{"compound": "Pt", "space_group": "Fm-3m", "system": "Si on Pt's site at the coherent twin boundary on (111)", "method": "DFT (r2SCAN)", "remark": "not checked against measurements; a lower structure may be missing", "segregation energy (on the site nearest the fault plane, negative if bound) [eV]": -0.040}